Task: estimate the PET-OMAD-S (machine-learned potential) result for Al₇P₃Bi₂Sb₂ (R3m) (remark: without LO-TO splitting).
Answer: highest zone-center phonon 415 cm⁻¹

Task: estimate the MACE-MPA-0+D3(BJ) (machine-learned potential) result for MgCdZn2Se3S (Cm).
Answer: formation energy -0.83 eV per atom

Task: estimate the PET-OMat-S (machine-learned potential) result for MgPb₂SnTe₄ (C2/m).
Answer: bulk modulus 41 GPa

Q: What does DFT (LDA) give for Nb₄TeS (Imma) (remark: doubtful: it includes the strain energy of another functional's geometry)?
A: The energy of mixing from Nb2Te and Nb2S in the P4/nmm structure is -1.490 meV/atom.